Calculated properties

1. W(110) (clean surface), MoO2Br2 adsorbed, slab cell with a surface area of 1.13 nm²: r²SCAN+rVV10 (remark: a lower, reacted state exists) change in the cell's dipole moment on adsorption (positive if its positive end points outward) 0.22 e Å, change in work function on adsorption -0.36 eV, zero-point correction to the adsorption energy 0.01 eV, harmonic entropy of adsorption (250 °C, 1 bar) -200 J/(mol K)
2. NH<sub>2</sub>-covered SiO<sub>2</sub>(101) in the α-cristobalite phase with an areal density of 4.9 NH<sub>2</sub>/nm², reaction N-H* + Hf(MeCp)2Me(OMe) → N-Hf(MeCp)2Me* + MeOH (Hf(MeCp)2Me(OMe) = methoxo(methyl)bis(methylcyclopentadienyl)hafnium), slab cell with a surface area of 1.63 nm²: r²SCAN+rVV10 (remark: the slab has a lower form; the surface is metastable, as it has a lower form) length of the new Hf-N bond in the product 2.08 Å